First-principles data

the reaction MoI4(g) + 4/3 SiH3CH3(g) → Mo(s) + 4/3 SiI3CH3(g) + 2 H2(g); rev-vdW-DF2 (remark: this method missed its lab check, putting depositions too far uphill); ΔE_elec of reaction: -1.99 eV; ΔG at 200 °C with each gas at 1 bar: -2.36 eV; ΔG at 300 °C with each gas at 1 bar: -2.43 eV; ΔG at 400 °C with each gas at 1 bar: -2.50 eV
reaction Ru(acac)3(g) + 9 NH3(g) → Ru(s) + 9 HCN(g) + 6 CO(g) + 39/2 H2(g), acac: acetylacetonate; optB88-vdW//rev-vdW-DF2 (remark: this method missed its lab check, putting depositions too far uphill); ΔE_elec of reaction: 27.25 eV; ΔG at 200 °C with each gas at 1 bar: 6.27 eV; ΔG at 300 °C with each gas at 1 bar: 2.91 eV; ΔG at 400 °C with each gas at 1 bar: -0.49 eV
reaction Rh(CH2CHCHCH2)Cp(g) + 1/2 CH3CH(CH3)OH(g) → Rh(s) + CpH(g) + 1/2 CH3C(CH2)OH(g) + CH2CHCHCH2(g); r2SCAN+rVV10//rev-vdW-DF2 (remark: this method missed its lab check, putting depositions too far uphill); ΔE_elec of reaction: 0.67 eV; ΔG at 200 °C with each gas at 1 bar: -0.29 eV; ΔG at 300 °C with each gas at 1 bar: -0.48 eV; ΔG at 400 °C with each gas at 1 bar: -0.66 eV